Computed values

1. otherwise H-covered Si(110), band of the rock of NH2 bonded to Si (one mode per cell) at the reacting site after the step NH3(g) → NH2* + H* (at two bonded surface atoms (bare Si and bare Si)), 1.3 nm² cell: DFT (PBEsol) (remark: the product may have lower forms) ν̃_harm 816 cm⁻¹